Calculated properties

ZrSiO (space group Cmcm) was studied in DFT (r2SCAN), where its total magnetic moment per atom equals 0.00 μ_B/atom.
Nb10O23 (space group C2/m) was studied in DFT (r2SCAN), where its total magnetic moment per atom equals 0.02 μ_B/atom.
Pb2Lu2O7 (space group Fd-3m) was studied in DFT (r2SCAN), where its total magnetic moment per atom equals 0.00 μ_B/atom.
Cs2AgNbS4 (space group Fddd) was studied in r2SCAN+rVV10, where its total magnetic moment per atom equals 0.00 μ_B/atom.
lanthanum sulfide iodide (space group Pbca) was studied in DFT (r2SCAN), where its total magnetic moment per atom equals 0.00 μ_B/atom.
Within DFT (r2SCAN), HgAl2S4 (space group Fd-3m) is found to have a total magnetic moment per atom of 0.00 μ_B/atom.
Ga9Ge2SiBiAs5 (space group Cm) was studied in DFT (r2SCAN), where its total magnetic moment per atom equals 0.00 μ_B/atom.
Y6Hf5N9 (space group R-3m) was studied in DFT (r2SCAN), where its total magnetic moment per atom equals 0.00 μ_B/atom.
Within r2SCAN+rVV10, NaDyO2 (space group C2/c) (remark: 4f moments left out) is found to have a total magnetic moment per atom of 0.00 μ_B/atom.
Mg3Pd2 (space group P4/mbm) was studied in DFT (r2SCAN), where its total magnetic moment per atom equals 0.00 μ_B/atom.
Within hybrid DFT (HSE06), Mg2Hf3O8 (space group P63mc) is found to have a total magnetic moment per atom of 0.00 μ_B/atom.
Be15Al4O21 (space group P31m) was studied in DFT (r2SCAN), where its total magnetic moment per atom equals 0.00 μ_B/atom.
Within r2SCAN+rVV10, Cs2CaZnCl6 (space group Fm-3m) is found to have a total magnetic moment per atom of 0.00 μ_B/atom.
Within r2SCAN+rVV10, RbY5Te14 (space group C2/c) is found to have a total magnetic moment per atom of 0.00 μ_B/atom.
Within r2SCAN+rVV10, Ba4LaS5 (space group I4/m) is found to have a total magnetic moment per atom of 0.00 μ_B/atom.
Within HSE06+D3, boron monoselenide (space group P63/mmc) is found to have a total magnetic moment per atom of 0.00 μ_B/atom.
K2Sc4S5 (space group P-3m1) was studied in r2SCAN+rVV10, where its total magnetic moment per atom equals 0.00 μ_B/atom.
Ag3TeBr (space group P213) was studied in r2SCAN+rVV10, where its total magnetic moment per atom equals 0.00 μ_B/atom.
ScZrFe3Al (space group P63mc) was studied in DFT (r2SCAN), where its total magnetic moment per atom equals 0.00 μ_B/atom.
Nd2Sc13Hf15N30 (space group C2/m) was studied in DFT (r2SCAN) (remark: 4f moments left out), where its total magnetic moment per atom equals 0.00 μ_B/atom.
Within DFT-PBEsol, CaNb2O4 (space group Cmm2) is found to have a total magnetic moment per atom of 0.00 μ_B/atom.
CuMg31Ti7TaN32 (space group P1) was studied in r2SCANh, where its total magnetic moment per atom equals 0.00 μ_B/atom.
Sc3Co4Al8 (space group Fm-3m) was studied in DFT (r2SCAN), where its total magnetic moment per atom equals 0.10 μ_B/atom.
Within r2SCAN+D4, rhombohedral germanium selenide is found to have a total magnetic moment per atom of 0.00 μ_B/atom.
Fe15In(CO3)16 (space group P-1) was studied in r2SCAN+U, where its total magnetic moment per atom equals 0.04 μ_B/atom.
Tl2MgS2 (space group Ibam) was studied in r2SCAN+rVV10, where its total magnetic moment per atom equals 0.00 μ_B/atom.
Within DFT (r2SCAN), Si5O4N4 (space group Pmc21) is found to have a total magnetic moment per atom of 0.00 μ_B/atom.
La7Cu8RhO16 (space group P-1) was studied in DFT (r2SCAN), where its total magnetic moment per atom equals 0.00 μ_B/atom.
Within DFT (r2SCAN), Cs4SnTe3Se (space group Pnma) is found to have a total magnetic moment per atom of 0.00 μ_B/atom.
Within DFT (r2SCAN), Ru3Ge4As3 (space group Im-3m) is found to have a total magnetic moment per atom of 0.00 μ_B/atom.
Within optB86b-vdW, dibarium nitride (space group R-3m) is found to have a total magnetic moment per atom of 0.00 μ_B/atom.
YNiWO6 (space group Pna21) was studied in r2SCAN+U, where its total magnetic moment per atom equals 0.11 μ_B/atom.